crystal; symmetry; system; theory; magnetic-ion character at the poorer band edge in DMFT, set to 0 if gapless or if a wide band determines the gap [%]; mean persistent Mn moment (DMFT) [μ_B]
LuZrMnB6; Pbam; double counting: fixed, kelvin: 600; PBEsol+DMFT at 600 K with a fixed double counting; 0.00; 0.20